Hf4BN3 (Pm-3m)
functional: GGA-PBEsol
density of states within about 0.4 eV of the Fermi level: 0.271 states/eV per atom

ZnCa3N (Pm-3m), P_{N}, on 1 of 8 sublattice sites
functional: r²SCAN
density of states within about 0.4 eV of the Fermi level: 0.583 states/eV per atom

Ti2Ta3NbMo10 (Pmmm)
functional: r²SCAN
density of states within about 0.4 eV of the Fermi level: 0.792 states/eV per atom
energy of mixing from TiTa2Mo5 and TiNb2Mo5 in the I4/mmm structure: -0.272 meV/atom

Nb3TaHf3C7 (Cm)
functional: HSE
density of states within about 0.4 eV of the Fermi level: 0.227 states/eV per atom

WRu2Ni (P4/mmm), neutral Ni vacancy, 32-atom cell
functional: EV93
density of states within about 0.4 eV of the Fermi level: 0.784 states/eV per atom

Ni5Nb (F-43m), Au_{Ni} (16-fold site), dopant: Au, 5%
functional: r²SCAN
density of states within about 0.4 eV of the Fermi level: 0.792 states/eV per atom

CrNbCN (R3m)
functional: r²SCAN+rVV10
density of states within about 0.4 eV of the Fermi level: 0.205 states/eV per atom
spin polarisation near the Fermi level: -61.32 %
largest spin moment on one atom: 2.237 μB

InSc3O (R-3m), N_{O}, on 1 of 7 sublattice sites
functional: HISS
density of states within about 0.4 eV of the Fermi level: 0.555 states/eV per atom

Y6SbP2S3 (P-1)
functional: GGA-PBEsol
density of states within about 0.4 eV of the Fermi level: 0.313 states/eV per atom

ZrCo2Si2 (I4/mmm), Zn_{Co}, on 1 of 10 sublattice sites
functional: N12
density of states within about 0.4 eV of the Fermi level: 0.614 states/eV per atom

AgUCsSe3 (Cmcm), neutral V_{U}, 36-atom simulation cell
functional: PBEsol+SOC
remark: doubtful
density of states within about 0.4 eV of the Fermi level: 0.622 states/eV per atom
net spin moment of the cell: 4.052 μB
largest spin moment on one atom: 1.305 μB
largest orbital moment on one atom, in size: 2.207 μB

Sr2NiAuN (P4/mmm), neutral H interstitial, 30-atom cell
functional: GGA-PBEsol
density of states within about 0.4 eV of the Fermi level: 0.482 states/eV per atom

TiZr2C (P-6m2), B_{C}, on 1 of 8 sublattice sites
functional: DFT-LDA
remark: doubtful: the average over energy may be far from the value at the Fermi level itself, and can even change the other way
density of states within about 0.4 eV of the Fermi level: 0.885 states/eV per atom

W5Ti2 (R-3m), Ta_{W} (next to 6 Ti and 8 W), dopant: Ta, 2.86%
functional: r²SCAN+SOC
density of states within about 0.4 eV of the Fermi level: 0.837 states/eV per atom

ZrTe (P-6m2), Ca substituting for Zr, 25% Ca
functional: DFT-LDA
density of states within about 0.4 eV of the Fermi level: 0.736 states/eV per atom

Ta2CS2, neutral S vacancy in a sheet, 35-atom cell
functional: r²SCAN+SOC
density of states within about 0.4 eV of the Fermi level: 0.245 states/eV per atom